Calculated properties

Calculations on an O atom (bonded to 3 In and 1 Zn; 3.16 Å from the defect) at an O vacancy holding one H (charge +1; as H on metal; the missing O was bonded to 1 In and 2 Zn; nearest metals Zn at 2.0 Å, Zn at 2.2 Å, In at 2.5 Å, Zn at 3.0 Å and In at 3.1 Å) in amorphous oxide with a metal composition of In:Ga:Zn = 2:1:3 with r²SCAN (remark: not checked against measurements; a learned potential made the glass; without the cell's charged background, about 0.2 eV higher per unit of positive charge; with the core hole its sign may differ) yield an initial-state O 1s core-level binding energy shift relative to the O average in the defect-free film of -0.06 eV and an initial-state O 1s core-level binding energy shift relative to the same atom in the defect-free structure of 0.53 eV.